Calculated properties

Task: estimate the rev-vdW-DF2 result for CuO4Pb3 (space group Fmm2, orthorhombic) (on the lattice of CuSn3O4).
Answer: magnetic moment 0.00 μ_B/atom

Task: estimate the PET-OMat-S (machine-learned potential) result for CoAuIn2 (space group Cmmm).
Answer: heat of formation 0.00 eV atom⁻¹

Task: estimate the DFT-PBE result for Mo5Ni (space group Cmmm, orthorhombic) (at 7.5 GPa).
Answer: cell volume per atom 14.7 Å³/atom

Task: estimate the SevenNet-0 (machine-learned potential) result for Ag4Cl3F (space group P4/mmm, tetragonal).
Answer: C44 2.98 GPa, Poisson's ratio (Voigt–Reuss–Hill average) 0.442, polycrystalline longitudinal elastic wave velocity v_l 2.678 km s⁻¹, transverse wave speed c_T in a polycrystalline solid 0.865 km s⁻¹ and Debye temperature (elastic) 106.4 K